Calculated properties

We ran DFT-HSE06 on Zn4InGaO7 (space group P63/mmc) (+1% uniaxial strain along [1-100]) and found that its calculated band gap is 2.77 eV. As measured, Zn4InGaO7 (amorphous) has an optical gap of 2.85 eV (298 K, nominal target composition, film Zn content differs, Tauc plot).
When AlInHg2Br4 (space group P1, #1) (on the lattice of Hg2InAlCl4) is calculated with DFT-HSE06, the calculated band gap is 1.01 eV.
When Si2CN4 (space group Aea2, #41) (-2.4% uniaxial strain along [100]) is calculated with HISS, the calculated band gap is 6.53 eV.
When Ca4N2HI (space group R-3m, #166) is calculated with LDA (VWN), the calculated band gap is 2.01 eV.